## AlN (wurtzite), Lu content 50% of cation sites, stress-free, one quasi-random Al24Lu24N48 cell, single domain
r²SCAN+rVV10 results
e33 (clamped-ion): -0.42 C/m2
e33^int: 3.14 C/m2
clamped-ion elastic modulus C33: 332 GPa